First-principles data

Compound & Symmetry & Functional & Se 4p orbital occupancy per atom & Normalized first moment of the occupied Se 4p projected density of states about EF [eV] \\
\hline
Sc6GeSe5 & #12 & r2SCAN meta-GGA & 4.8 & -5.09 \\